DFT results

At the DFT (PBEsol) level, a cobalt atom occupying a zinc lattice site (Co_Zn) in wurtzite ZnO (P6_3mc, hexagonal) (charge-neutral, N↑ − N↓ = 3) (remark: sensitive to a small gap between the defect's levels) shows an on-site force constant of Co along the softest direction of 10.5 eV/Å², an intermediate principal on-site spring constant k_mid of cobalt of 10.8 eV/Å² and a maximum principal value of the onsite force-constant tensor Φ_ii of the cobalt atom of 10.8 eV/Å².